Simulation summary

reaction Ni(tmeda)Cl2(g) + 6 SiH3Cl(g) → NiSi2(s) + tmeda(g) + 4 SiH2Cl2(g) + 5 H2(g), tmeda: tetramethylethylenediamine by r²SCAN+rVV10//rev-vdW-DF2 (remark: this method missed its lab check, putting depositions too far uphill) -> electronic reaction energy -1.94 eV, reaction free energy with each gas at 1 bar (200 °C) -3.79 eV, reaction free energy with each gas at 1 bar (300 °C) -4.12 eV, reaction free energy with each gas at 1 bar (400 °C) -4.46 eV
reaction TaCp(NH)(CO)2* → TaCp(CO)2* + NH* on N-terminated ε-TaN(10-11) by r²SCAN+rVV10//rev-vdW-DF2 (remark: the same calculation in rev-vdW-DF2 missed its lab check; the barrier may be far too high, as the path may not begin at the reactant's lowest pose; only an estimate, as no saddle converged) -> activation barrier from the adsorbed reactant 0.72 eV
the reaction CoH(PF3)4* → Co(PF3)4* + H* on Co/Si-terminated CoSi(100) precovered with 14.1 Si per nm², 1.56 nm² cell by optB88-vdW//rev-vdW-DF2 (remark: the same calculation in rev-vdW-DF2 missed its lab check on clean surfaces' barriers; the surface itself rearranges; the clean surface's value is doubtful) -> energy of the transition state less that on the clean surface, both relative to the gas -0.01 eV
MgZnO2 (Pmc21) with 6.25% of the Mg sites occupied by In (1.3×10²¹ cm⁻³), ordered alloy, periodic array of neutral dopants, at the undoped r2SCAN lattice, no spin-orbit coupling by r2SCAN (remark: the same calculation in HSE06 missed its lab check; the Fermi level is uncertain) -> Fermi level above the valence band edge 3.376 eV, rise of the absorption edge 0.731 eV
reaction acac* → CH3C(CH)O* + CH3CO* on Co/Si-terminated CoSi2(110), acac: acetylacetonate by RPBE//rev-vdW-DF2 (remark: not checked against measurements) -> reaction energy (each species adsorbed separately) -0.21 eV
the gas-phase ligand exchange Ti(CH3)Br3 + Al(CH3)3 → Ti(CH3)2Br2 + Al(CH3)2Br by ωB97M-V//ωB97X-D3(BJ) (remark: not checked against measurements; a lower saddle may exist) -> transition-state enthalpy at 298 K (relative to the separated reactants, singlet path, step 1 of 2) -12.3 kJ/mol
reaction Cu(hfac)(cod)* → Cu(cod)* + hfac* on Al-terminated θ-CuAl2(001) precovered with 3.8 C2H5 per nm², 1.83 nm² cell, cod: 1,5-cyclooctadiene, hfac: hexafluoroacetylacetonate by harmonic transition-state theory on rev-vdW-DF2 (remark: this method missed its lab check on clean surfaces' barriers; the layer rearranges into a higher form than its reference, and a lower one may exist; an adsorbed state may be short-lived; it may split as it lands; may be too fast, as any rise to the separated fragments isn't counted) -> log10 of the forward rate constant in s⁻¹ (200 °C) 11.2, log10 of the forward rate constant in s⁻¹ (300 °C) 11.5, log10 of the forward rate constant in s⁻¹ (400 °C) 11.7
cubic aluminium phosphide, Zn interstitial defect (Zn_i), charge +2 by HSE06 -> distance from Zn to P (the 4 nearest P) 2.39 Å, stretching force constant between Zn and P (the 4 nearest P) 4.0 eV/Å², distance from Zn to Al (the 6 nearest Al) 2.85 Å, stretching force constant between Zn and Al (the 6 nearest Al) 2.0 eV/Å²
amorphous indium gallium zinc oxide with an atomic ratio of In:Ga:Zn = 2:1:3, In atom (neighbours O at 2.11, 2.13, 2.18, 2.22, 2.27 and 2.36 Å; nearest metal In at 3.07 Å; 4.39 Å from the defect) at an O vacancy with one H 2.1 Å away (charge 0; as H on metal; the missing O was bonded to 2 In, 1 Ga and 1 Zn; the metals nearest to the vacant site are In at 1.7 Å, In at 1.8 Å, Ga at 2.5 Å, Zn at 2.6 Å and Zn at 3.2 Å) by LAK on r²SCAN geometries (remark: not checked against measurements; a learned potential made the glass; the isotropic part lacks core polarization; this form is never the stable one in HSE06) -> isotropic ¹¹⁵In hyperfine coupling -28.5 MHz, principal ¹¹⁵In hyperfine value (smallest in size) -27.6 MHz, principal ¹¹⁵In hyperfine value (middle in size) -28.6 MHz, principal ¹¹⁵In hyperfine value (largest in size) -29.1 MHz
gas-phase formation of Hf(OH)2I2 and HI from Hf(OH)I3 and H2O by protonolysis by transition-state theory with Eckart tunneling on ωB97M-V//ωB97X-D3(BJ) (remark: this method missed its lab check on rates) -> log10 of the rate constant in cm³ molecule⁻¹ s⁻¹ (100 °C, high-pressure limit) -16.0, log10 of the rate constant in cm³ molecule⁻¹ s⁻¹ (200 °C, high-pressure limit) -15.3, log10 of the rate constant in cm³ molecule⁻¹ s⁻¹ (300 °C, high-pressure limit) -14.9, log10 of the rate constant in cm³ molecule⁻¹ s⁻¹ (400 °C, high-pressure limit) -14.5
amorphous indium gallium zinc oxide with an atomic ratio of In:Ga:Zn = 1:1:4, In atom (bonded to 6 O; 2.91 Å from the defect) at interstitial H (charge +1; as a hydroxyl; nearest metals Zn at 2.4 Å, Zn at 2.4 Å, Zn at 2.4 Å, Zn at 2.6 Å and In at 2.7 Å) by HSE06 on r²SCAN geometries (remark: such values missed their lab check, which had only other elements; a learned potential made the glass; includes a lasting rearrangement of the glass) -> quadrupole coupling C_Q of ¹¹⁵In 367 MHz
antiferrodistortive STO, substitutional Tc impurity at the Ti site (Tc_Ti), charge +2, spin 1/2, about C1 symmetry, nucleus: O with 1 Ti at 1.96 Å, 1 Tc at 1.98 Å and 2 Sr at 2.73 to 2.75 Å, 1.98 Å from the atom with the most spin by HSE06 (remark: some of the distortion may be the host's own) -> principal ¹⁷O hyperfine value (smallest in size) 6.22 MHz, principal ¹⁷O hyperfine value (middle in size) 6.39 MHz, principal ¹⁷O hyperfine value (largest in size) -17.6 MHz, core-polarization part of the isotropic ¹⁷O hyperfine coupling 5.84 MHz
hexagonal gallium(III) nitride, substitutional F impurity at the N site neighboring a substitutional Zn impurity at the Ga site (F_N–Zn_Ga), charge 0, spin 1/2, about C1 symmetry, nucleus: N with 4 Ga at 1.94 to 1.96 Å, 1.96 Å from the atom with the most spin, the higher in isotropic coupling's size of 2 such by r²SCAN on HSE06 geometries (remark: this charge is never the stable one; in a test radical the isotropic part was over 25% off the all-electron value) -> isotropic ¹⁴N hyperfine coupling a 31.4 MHz, axial ¹⁴N hyperfine coupling b (A∥ = a + 2b) 2.94 MHz
(0001) surface of β-Si3N4 covered with NH2 (6.0 nm⁻²) and NH (6.0 nm⁻²), reaction N-H* + AlMeCl2 → N-AlCl2* + CH4 (first ligand exchange), 1.50 nm² cell by transition-state theory on r²SCAN+rVV10 (remark: this method missed its lab check on barriers) -> log10 of the rate constant of crossing the barrier in s⁻¹ (from the adsorbed state, 100 °C) -6.1, log10 of the rate constant of crossing the barrier in s⁻¹ (from the adsorbed state, 200 °C) -1.9, log10 of the rate constant of crossing the barrier in s⁻¹ (from the adsorbed state, 300 °C) 0.8, log10 of the rate constant of crossing the barrier in s⁻¹ (from the adsorbed state, 400 °C) 2.7
bare GaP(110), etch step (*F)(*PF)GaF2 → the surface without it + GaF3(g) (GaF3 leaving; once the site has reacted with 3 F2), 1.25 nm² cell by r²SCAN+rVV10 (remark: it's only for a move to another site; the saddle may be that of another motion) -> zero-point correction to the activation barrier -0.02 eV
amorphous Ga-Zn oxide (Ga:Zn = 1:1), O atom (bonded to 2 Ga and 1 Zn; 2.94 Å from the defect) at interstitial H (charge +1; as a hydroxyl; nearest metals Zn at 2.3 Å, Ga at 2.6 Å, Ga at 2.6 Å, Zn at 2.6 Å and Zn at 2.7 Å) by r2SCAN (remark: such values missed their lab check; a learned potential made the glass) -> quadrupole coupling C_Q of ¹⁷O 5.62 MHz, field-gradient asymmetry η 0.43
reaction Ti(N(CH3)2)4* → Ti(CH3NCH2)(N(CH3)2)3* + H* on Si-terminated C54-TiSi2(111) precovered with 8.8 Cl per nm², 1.82 nm² cell by RPBE//rev-vdW-DF2 (remark: the surface itself rearranges; an adsorbed state may be short-lived; only a state on top of the layer, and a chemisorbed one may have been missed; the layer has a lower arrangement that the search missed; the layer rearranges into a higher form than its reference, and a lower one may exist; may include a further rebuilding of the surface; the reactant is unbound in this method, so this means little) -> activation barrier from the adsorbed reactant 3.27 eV
amorphous ternary oxide containing gallium and zinc in a mole ratio of 2 to 1, O atom (bonded to 3 Ga; 2.54 Å from the defect) at an O vacancy holding one H (charge +1; as H on metal; the missing O was bonded to 2 Ga and 1 Zn; nearest metals Ga at 1.9 Å, Zn at 2.0 Å, Ga at 2.5 Å, Ga at 2.5 Å and Zn at 3.5 Å) by HSE06 on r²SCAN geometries (remark: such values missed their lab check; a learned potential made the glass; includes a lasting rearrangement of the glass) -> quadrupole coupling C_Q of ¹⁷O 5.88 MHz
rutile magnesium fluoride in P42/mnm, substitutional Ba impurity at the Mg site (Ba_Mg) by DD-RSH-CAM -> distance from the Ba atom to its nearest neighbour, F (charge +1) 2.39 Å, displacement of the Ba atom from the lattice site (charge +1) 0.35 Å, distance from the Ba atom to its nearest neighbour, F (charge 0) 2.38 Å, displacement of the Ba atom from the lattice site (charge 0) 0.17 Å
non-crystalline In2O3, O atom (bonded to 4 In; to 3 In without the defect; 3.33 Å from the defect) at an O vacancy (charge +2; the missing O was bonded to 3 In; nearest metals In at 2.2 Å, In at 2.3 Å, In at 2.4 Å, In at 3.1 Å and In at 3.2 Å) by r2SCAN (remark: such values missed their lab check; a learned potential made the glass) -> quadrupole coupling C_Q of ¹⁷O 2.34 MHz, field-gradient asymmetry η 0.60
gaseous P(SiMe3)Cl2, name: dichloro(trimethylsilyl)phosphine by ωB97M-V//ωB97X-D3(BJ) -> change in the cation's energy on relaxing from the neutral's geometry -0.59 eV
amorphous ternary oxide containing gallium and zinc in a mole ratio of 1 to 5, Zn atom (bonded to 4 O; 2.07 Å from the defect) at an O vacancy (charge +2; the missing O was bonded to 1 Ga and 3 Zn; nearest metals Zn at 1.8 Å, Zn at 2.1 Å, Zn at 2.3 Å, Ga at 2.5 Å and Zn at 3.2 Å) by r2SCAN (remark: not checked against measurements; a learned potential made the glass; without the cell's charged background, about 0.2 eV higher per unit of positive charge; with the core hole its sign may differ) -> initial-state Zn 1s binding-energy shift (relative to its element's mean in the defect-free film) 0.28 eV, initial-state Zn 1s binding-energy shift (relative to the same atom without the defect) 0.28 eV
CH3 adsorbed on the (110) face of IrAl terminated by both aluminum and iridium and already bearing 15.6 iridium adatoms per square nanometer, 1.02 nm² cell by r²SCAN+rVV10//rev-vdW-DF2 (remark: the same calculation in rev-vdW-DF2 missed its lab check on clean surfaces; an adsorbed state may be short-lived) -> adsorption energy (negative if bound) -2.31 eV, change in adsorption energy from the clean surface (positive if weaker) -0.38 eV
interstitial H at the asymmetric 52.2° grain boundary (3 -4 0)/(2 -11 10) (Σ75) in bcc Mo, site ranked 190 of 210 from the most stable by a learned potential, 0.67 solute atoms per nm² by r²SCAN + Landauer transport (remark: this method missed its lab check on pure metals' clean boundaries) -> specific resistance added to the clean boundary's 0.003 fΩ m², specific resistance 0.948 fΩ m², mean electron reflection probability (incident from the (3 -4 0) grain) 53.1 %, mean electron reflection probability (incident from the (2 -11 10) grain) 52.4 %, Landauer conductance per area 0.5565 ×10¹⁵ S/m²
bare monoclinic ZrO2(-111) substrate, ordered monolayer of the carboxylic acid C7HF5O2 (R-COOH → RCOO* + H*, R = pentafluorophenyl, H* on a surface anion), 2.25 molecules per nm², 1 per cell by rev-vdW-DF2 (remark: this kind of calculation missed its lab check; such tilts were far too large) -> tilt of the tails from the surface normal 50 degrees
ferroelectric orthorhombic hafnia, substitutional Sc impurity at the Hf site neighboring a substitutional Ta impurity at the Hf site (Sc_Hf–Ta_Hf), charge +1, spin 1/2, about C1 symmetry, nucleus: O with 3 Hf at 2.01 to 2.23 Å, 2.57 Å from the atom with the most spin by r²SCAN on HSE06 geometries (remark: the electron may be partly the host's own; in a test radical the isotropic part was over 25% off the all-electron value) -> isotropic ¹⁷O hyperfine coupling a -18.3 MHz, axial ¹⁷O hyperfine coupling b (A∥ = a + 2b) -17.9 MHz
zincblende gallium antimonide in F-43m, substitutional Ta impurity at the Ga site (Ta_Ga), neutral, 2 unpaired electrons, 1e20 defects/cm³ by PBEsol (partly with r²SCAN force constants) + T-matrix and Boltzmann transport (remark: the same calculation in r2SCAN missed its lab check; leaves out scattering by the defect's spin or reorientation; the host's gap nearly or wholly closes in this functional; sensitive to a small gap between the defect's levels) -> lattice thermal conductivity at 200 K 19.6 W/(m K), lattice thermal conductivity at 400 K 11.1 W/(m K), lattice thermal conductivity at 600 K 7.69 W/(m K)
bare rutile GeO2(110), ordered monolayer of the amine C4H11N (R-NH2 → RNH2*, R = butyl), 4.2 molecules per nm², 3 per cell by optB88-vdW on rev-vdW-DF2 geometries (remark: this kind of calculation missed its lab check; sensitive to the slab's thickness; such changes were mostly too negative; not every molecule is bonded to the surface) -> change in work function on coating (the step in the vacuum level, with no band bending) -2.89 eV
amorphous indium gallium zinc oxide with an atomic ratio of In:Ga:Zn = 5:1:3, In atom (bonded to 5 O; 3.99 Å from the defect) at interstitial H (charge -1; as H on metal; nearest metals In at 2.0 Å, In at 2.0 Å, Zn at 2.6 Å, Zn at 3.0 Å and Ga at 3.2 Å) by LAK on r²SCAN geometries (remark: such values missed their lab check, which had only other elements; a learned potential made the glass; usually not the lowest form at this charge; the sign means little, as η is near 1) -> quadrupole coupling C_Q of ¹¹⁵In 108 MHz
bromine-modified amorphous Al2O3 (bare starting surface, 5.4 substitutions/nm², each replacing one O with 2 Br), 1.11 nm² cell by r²SCAN+rVV10 (remark: a rebuilt layer, which a real surface needn't reach; one patch of a glass that a learned potential made; the slab may be too thin) -> shift of the vacuum level from the unmodified surface (against the potential deep in the slab) 1.39 eV
gas-phase ligand exchange between SiH2(CH3)2 and AlH3 to form SiH3CH3 and AlH2(CH3) by r²SCAN-D4//ωB97X-D3(BJ) (remark: not checked against measurements) -> reaction enthalpy at 298 K -3.0 kJ/mol
gaseous GaMe2(PH3), name: dimethyl(phosphine)gallium by CCSD(T)//ωB97X-D3(BJ) (remark: not checked against measurements) -> adiabatic electron affinity (the anion is in loosely held pieces) 0.91 eV, anion vertical detachment energy (the anion is in loosely held pieces) 1.47 eV